Formula; Theory; Remark; Result
pseudomorphic niobium on gold (110); DFT (PBEsol); "the same calculation in r2SCAN+rVV10 missed its lab check on wetting; the program warned about an electronic state"; Eb per atom at 1 ML vs. free atoms (positive = bound) 6.66 eV
pseudomorphic cobalt on rhodium (111); r2SCAN+rVV10; "this method missed its lab check on wetting; the slab's magnetism may be an artefact"; "Eb per atom at 1 ML vs. free atoms (positive = bound) 4.78 eV; E_buried − E_overlayer per film atom, for the first monolayer under the top substrate layer -0.30 eV"
pseudomorphic platinum on titanium (0001); DFT (PBEsol); "the same calculation in r2SCAN+rVV10 missed its lab check on wetting; the program warned about an electronic state; the slab's magnetism may be an artefact"; Eb per atom at 1 ML vs. free atoms (positive = bound) 7.83 eV
pseudomorphic Co on Au(111); r2SCAN+rVV10; this method missed its lab check on wetting; "Eb per atom at 1 ML vs. free atoms (positive = bound) 3.83 eV; E_buried − E_overlayer per film atom, for the first monolayer under the top substrate layer -0.61 eV"
pseudomorphic vanadium on aluminum (111); rev-vdW-DF2; "the same calculation in r2SCAN+rVV10 missed its lab check on wetting; the program warned about an electronic state"; Eb per atom at 1 ML vs. free atoms (positive = bound) 4.53 eV
pseudomorphic vanadium on magnesium (0001); DFT (PBEsol); "the same calculation in r2SCAN+rVV10 missed its lab check on wetting; the program warned about an electronic state"; Eb per atom at 1 ML vs. free atoms (positive = bound) 3.84 eV
pseudomorphic palladium on platinum (110); r2SCAN+rVV10; "this method missed its lab check on wetting; the slab's magnetism may be an artefact"; Eb per atom at 1 ML vs. free atoms (positive = bound) 4.73 eV
pseudomorphic Ni on graphene; rev-vdW-DF2; "the same calculation in r2SCAN+rVV10 missed its lab check on wetting; the program warned about an electronic state"; Eb per atom at 1 ML vs. free atoms (positive = bound) 3.56 eV
pseudomorphic Pt on Ag(100); rev-vdW-DF2; "the same calculation in r2SCAN+rVV10 missed its lab check on wetting; the program warned about an electronic state"; Eb per atom at 1 ML vs. free atoms (positive = bound) 5.26 eV
pseudomorphic niobium on the bare (100) face of cubic-phase TaN; DFT (PBEsol); "the same calculation in r2SCAN+rVV10 missed its lab check on wetting; the program warned about an electronic state; depends on the slab's thickness, as the crystal is unstable; a soft, vacancy-free slab, unlike the real crystal; the slab's layers can slide, which moves energies by 0.2 eV"; Eb per atom at 1 ML vs. free atoms (positive = bound) 7.28 eV
pseudomorphic platinum on osmium (0001); rev-vdW-DF2; "the same calculation in r2SCAN+rVV10 missed its lab check on wetting; the program warned about an electronic state"; Eb per atom at 1 ML vs. free atoms (positive = bound) 6.56 eV
pseudomorphic Pd on bare θ-TaN(0001), ending in Ta; RPBE; the same calculation in r2SCAN+rVV10 missed its lab check on wetting; Eb per atom at 1 ML vs. free atoms (positive = bound) 4.36 eV
pseudomorphic Nb on V(100); rev-vdW-DF2; "the same calculation in r2SCAN+rVV10 missed its lab check on wetting; the program warned about an electronic state"; Eb per atom at 1 ML vs. free atoms (positive = bound) 7.44 eV